formula; symmetry; system; theory; remark; result
V₅Al₃; I4/mmm, #139; -; DFT-PBEsol; without LO-TO splitting; ω_max(Γ) 424 cm^-1
Ba₂SnBi₂(100); P4/mbm, #127; 21.0 Å thick layer; DFT-PBEsol; -; WF 3.05 eV
cesium silver bismuth chloride; I4/m, #87; -; hybrid DFT (HSE06); doubtful: it includes the strain energy of another functional's geometry; ΔEf -1.44 eV atom⁻¹
SrZnGe; P6̄m2, #187; -; DFT (r2SCAN); -; "average DOS within approximately ±0.4 eV of the Fermi level 0.301 states/eV per atom; Hill-averaged shear modulus GH 37.67 GPa; Young's modulus (Voigt–Reuss–Hill average) 90.81 GPa; C11 125.6 GPa; C12 34.71 GPa; C13 15.30 GPa"
Ti₄MoBi; C2/m, #12; -; hybrid DFT (HSE06); -; average DOS within approximately ±0.2 eV of the Fermi level 0.395 states/eV per atom
In₃Ga₂ScN₆; Pmm2, #25; -; DFT (r2SCAN); -; average volume per atom 14.0 Å^3/atom
GeSi₂; P2/m, #10; B on the Si site (next to 4 Si), 3.12% B doping; hybrid DFT (HSE06); -; "theoretical largest Eg near the Fermi energy 0.969 eV; theoretical HOMO-LUMO energy gap ΔEHL 0.000 eV"
lanthanum stannate pyrochlore; -; C on the O site (next to 2 Sn), on 1 of 28 sublattice sites; SevenNet-l3i5 (machine-learned potential); -; ΔE_sub 7.68 eV
inverse perovskite Sr₃SnO; -; -; MACE-MPA-0 (machine-learned potential); -; average volume per atom 27.5 Å^3/atom
CdZn5SeTe5; P3m1; neutral Cd vacancy, 48-atom cell; DFT (r2SCAN); -; "average displacement of first-nearest-neighbor atoms away from the defect site -0.182 Å; greatest distance moved by any host atom 0.217 Å"
YHfCo₄; F4̄3m, #216; -; DFT (r2SCAN); -; cell parameter a 7.016 Å
LaCN₂F(110); P2₁/m, #11; 6.3 Å thick layer; r2SCAN+rVV10; -; E_surf 0.73 J/m2
wolframite-type nickel molybdate; -; Ir on the Ni site, on 1 of 4 sublattice sites; DFT (r2SCAN); not the ground state; "total spin moment ms of the cell 5 μ_B; largest atomic spin magnetic moment 1.610 μ_B"
Fe₃AlGe; R3̄m, #166; -; DFT-PBEsol; -; total magnetic moment per atom 0.97 Bohr magnetons per atom
Hg₃ZnSe₂Te₂(112̄0); R3m, #160; 6.6 Å thick layer; GAM; -; E_vac − E_VBM 5.11 eV
CaPbBi2As2O12; C2; -; DFT (r2SCAN); -; average volume per atom 13.8 Å^3/atom